At the revPBE+D3(BJ) level, Cs2O (R-3m) (+1.5% shear strain between [0001] and [1-100]) (remark: doubtful: it relaxed to a cell whose proportions differ from the given one's by over 8%) shows a hole mass (harmonic mean over directions) of 2.688 m_e, an energy relative to the unstrained cell of 0.068 meV/atom and a shear stress of 0.038 GPa.

At the LDA level, ordered Cd0.2Zn0.8S (I-4m2) shows a hole mass (harmonic mean over directions) of 0.343 m_e.

At the PBE+D3(BJ) level, W3MoSe6Te2 (Pm) (-2.4% equibiaxial strain in (001), other strain components zero) (remark: doubtful) shows a hole mass (harmonic mean over directions) of 0.596 m_e.

According to PBE, LaNbO4 (P-4m2) (in the unit cell of YNbO4) has a hole mass (harmonic mean over directions) of 1.263 m_e.

According to LDA, ReSSe (P-1) (under biaxial strain of -2% in the (001) plane) has a hole mass (harmonic mean over directions) of 0.913 m_e.

According to r2SCAN, Pd3Nb2S8 (Pbam) (in the unit cell of Pd3Nb2Se8) (remark: doubtful: a control may not isolate what it is meant to, or may not be quite as described) has a hole mass (harmonic mean over directions) of 0.986 m_e.

At the LDA level, Na3RbF4 (Cmmm) (remark: doubtful) shows a hole mass (harmonic mean over directions) of 2.987 m_e.

At the PBEsol level, Lu4Ti3O12 (R-3) (under biaxial strain of -2% in the (0001) plane) (remark: doubtful) shows a hole mass (harmonic mean over directions) of 1.690 m_e.

According to r2SCAN, PbZrO2Se (P4/mmm) (at 3 GPa) has a hole mass (harmonic mean over directions) of 0.179 m_e.

According to r2SCAN, SnCdSe2 (R3m) has a hole mass (harmonic mean over directions) of 0.704 m_e.

According to PBEsol+D3(BJ), CuGaCl4 (P2/m) (remark: doubtful) has a hole mass (harmonic mean over directions) of 4.843 m_e.

According to AM05, Mg2SnGeO6 (R3) has a hole mass (harmonic mean over directions) of 2.048 m_e.